Computed values

| formula | symmetry | system | functional | remark | result |
|---|---|---|---|---|---|
| IrAgCuBr₆ | R3 | biaxial ε∥ = +2.4%, (0001) plane | optB88-vdW | doubtful: the smearing may have much effect on the result | spin polarization ratio near the Fermi energy -32.92 %; largest atomic spin magnetic moment 0.281 μB |
| NaLiCuF6 | P-31c | - | BLYP | - | spin polarization ratio near the Fermi energy 80.47 %; largest atomic spin magnetic moment 0.477 μB |
| Ni₃Co₃Ru | R3m | biaxial ε∥ = +0.75%, (0001) plane | r2SCAN | - | spin polarization ratio near the Fermi energy -55.72 %; largest atomic spin magnetic moment 2.012 μB; E_strained − E_unstrained 1.686 meV atom⁻¹; direction-averaged in-plane stress σip (positive for tension) 3.218 GPa |
| RhFe₃Hf₄ | P4/mmm | - | HSE12s | doubtful | spin polarization ratio near the Fermi energy 18.97 % |
| SnCuF₆ | P3̄1c | - | r2SCAN | - | spin polarization ratio near the Fermi energy -100 %; largest atomic spin magnetic moment 0.821 μB |
| VInF₆ | Fm3̄m | - | r2SCAN | - | spin polarization ratio near the Fermi energy 100 %; largest atomic spin magnetic moment 1.887 μB |
| NiCoV₂Si₂ | P4̄m2 | +1% biaxial strain parallel to (001), zero out-of-plane strain | mBEEF | doubtful | spin polarization ratio near the Fermi energy 92.31 % |
| Cu₃Ni₅ | R3̄m | - | MVS | doubtful | spin polarization ratio near the Fermi energy -78.09 % |
| Tm2PdPtAs2 | P-4m2 | - | r2SCAN | - | spin polarization ratio near the Fermi energy -82.85 %; largest atomic spin magnetic moment 1.778 μB |
| BiDyBa₂O₆ | Fm3̄m | pressure: 4 GPa | PBEsol | - | spin polarization ratio near the Fermi energy -97.09 %; largest atomic spin magnetic moment 4.898 μB |
| Ga₂CuIr₂FeTi₂ | P4̄m2 | ordered, space group P4̄m2, 100% unlike pairs | PBEsol | doubtful | spin polarization ratio near the Fermi energy 13.63 %; largest atomic spin magnetic moment 0.263 μB |
| Zn₂CoY₃ | P4/mmm | pressure: 3 GPa | r2SCAN | - | spin polarization ratio near the Fermi energy -8.07 %; largest atomic spin magnetic moment 1.480 μB |
| Mn₆CN₂ | P3̄1m | pressure: 15 GPa | LDA | - | spin polarization ratio near the Fermi energy 10.70 % |
| Ni₅Pr | P6/mmm | biaxial ε∥ = +2.4%, (0001) plane | MGGAC | doubtful | spin polarization ratio near the Fermi energy -43.28 %; largest atomic spin magnetic moment 1.851 μB |
| Cr2MoZn12 | I4/m | on the lattice of Cr2MoAu12 | LDA | - | spin polarization ratio near the Fermi energy -12.17 %; largest atomic spin magnetic moment 3.670 μB |
| V2Sn2S7Se | P3m1 | at 1 GPa | LDA | - | spin polarization ratio near the Fermi energy 65.36 %; largest atomic spin magnetic moment 1.099 μB |
| NiPt₂Co₃Pd₂ | I4̄m2 | biaxial ε∥ = -1.5%, (100) plane | HSE06 | - | spin polarization ratio near the Fermi energy -30.17 %; largest atomic spin magnetic moment 2.542 μB |
| CrVTiN₃ | P3m1 | - | PBEsol | - | spin polarization ratio near the Fermi energy 6.83 % |
| Mn₄Pt₇ | P1̄ | - | PBEsol | not the ground state | spin polarization ratio near the Fermi energy 28.17 %; largest atomic spin magnetic moment 3.648 μB |
| PuGe | Pnma | - | PBEsol | - | spin polarization ratio near the Fermi energy 84.12 %; polycrystalline shear modulus in the Voigt-Reuss-Hill approximation 29.69 GPa; Young's modulus E in the Hill approximation 78.05 GPa; frequency of the highest optical mode at Γ in the computed cell 192.2 cm⁻¹; largest atomic spin magnetic moment 5.022 μB; VRH Poisson's ratio 0.314 |
| Cu₃Ni₂ | Immm | biaxial ε∥ = -1%, (100) plane | SCAN+rVV10 | doubtful | spin polarization ratio near the Fermi energy -56.62 % |
| Mn4AgC2As | P-6m2 | - | BEEF-vdW | - | spin polarization ratio near the Fermi energy -38.88 %; largest atomic spin magnetic moment 2.437 μB |
| CoScF₆ | R3̄ | lattice parameters set to TlCoF₆ values | PBEsol | - | spin polarization ratio near the Fermi energy -100 %; largest atomic spin magnetic moment 3.124 μB |
| Ni₄Sr₂Si₃ | I4̄m2 | lattice parameters set to Sr₂Pt₄Si₃ values | PBEsol | - | spin polarization ratio near the Fermi energy -9.31 %; largest atomic spin magnetic moment 0.295 μB |